DFT results

According to HSE06+D3, Na₄CaBi₂ (space group I4̄2d) has a formation energy of -0.55 eV per atom.